Computed values

Task: estimate the PET-OMAD-S (machine-learned potential) result for Mg₃YZn₄ (P4/mmm).
Answer: lowest optical phonon at the zone centre (negative if imaginary) 40.10 cm⁻¹

Q: What does PET-OMat-S+D3(BJ) (machine-learned potential) give for GeSi7C8 (R3m)?
A: The lowest optical phonon at the zone centre (negative if imaginary) is 95.58 cm⁻¹, the mean lattice thermal conductivity at 300 K is 226.3 W/(m K), the lattice thermal conductivity across the c axis at 300 K is 286.0 W/(m K), the lattice thermal conductivity along the c axis at 300 K is 107.0 W/(m K) and the mean lattice thermal conductivity at 300 K with a single isotope of each element is 283.9 W/(m K).

Q: What does r²SCAN give for GeTa3C3Sn (Amm2)?
A: The lowest optical phonon at the zone centre (negative if imaginary) is 76.16 cm⁻¹.

Task: estimate the PBEsol result for Mg₃Zn₄O₇ (R3m) (+1% (0001) biaxial strain).
Answer: lowest optical phonon at the zone centre (negative if imaginary) 46.98 cm⁻¹